Simulation summary

compound  system  theory  remark  mean energy of the Te d level in the conduction band relative to the VBM [eV]  lowest energy of the tellurium d level in the conduction band, referenced to the top of the valence band [eV]  upper edge of the tellurium d resonance in the conduction band with respect to the valence-band maximum [eV]  Te d-level filling in the conduction band [%]  dopant (Te) contribution to the Te d level within the conduction band (CB) [%]
Te-doped diamond (Fd-3m) with [Te] = 2.8×10²¹ cm⁻³ (1.56 at.% on C sites)  periodic array of neutral dopants, at the undoped r2SCAN lattice, site symmetry 3m, no spin-orbit coupling  HSE06 on r²SCAN geometries  not checked against measurements; another form is close in energy, and other methods may prefer it  5.77  5.61  5.96  0.0  30